Calculated properties

[LDA (VWN)] NaTbO2 (I41/amd), +0.5% equibiaxial strain in (001): maximum local spin moment = 5.886 μ_B
[DFT-LDA] ZnPtH6 (R-3) (remark: doubtful: it includes the strain energy of another functional's geometry): formation enthalpy = -0.03 eV per atom
[DFT-LDA] PbB2SnO6 (R-3): electron band mass = 0.52 m_e
[PET-OMat-S+D3(BJ) (machine-learned potential)] In2GaN3 (P-3m1), -1% equibiaxial strain in (0001): E_strained − E_unstrained = 3.136 meV/atom, mean in-plane normal stress in the tension-positive convention = -4.336 GPa